{"formula": "Hf4NbC2N3", "sg": "Cm", "xc": "DFT-LDA", "density of states within about 0.4 eV of the Fermi level [states/eV per atom]": 0.282}
{"formula": "wolframite-type MgMoO4", "sg": "P2/c", "case": "Bi substituting for Mo, 1 in 4", "xc": "GGA-PBEsol", "substitution energy [eV]": 6.94}